Computed values

We ran r2SCAN+rVV10 on a neutral O monovacancy in B2 O9 S2 (space group No. 5) (Wyckoff position 4c at (0.17, 0.35, 0.58), O-rich limit) and found that its formation energy is 1.94 eV.
When Cr at the Sn position in Cu2 Mg1 Se4 Sn1 (space group No. 82) (at the allowed chemical potentials that minimize its formation energy) is calculated with r2SCAN with HSE06 band edges (remark: further charges may be stable), the formation energy with Fermi level at valence band top (charge +2) is 1.77 eV, the formation energy with Fermi level at valence band top (charge 0) is 1.03 eV, the formation energy with Fermi level at valence band top (charge -1) is 2.00 eV and the formation energy with Fermi level at valence band top (charge -2) is 3.54 eV.